Simulation summary

Q: What does r2SCAN meta-GGA give for V12CoGa3 [Pmmm]?
A: The bulk modulus of elasticity is 171 GPa.

Q: What does r2SCAN meta-GGA give for Sc(H2PO4)3 [#161]?
A: The bulk modulus of elasticity is 50.2 GPa.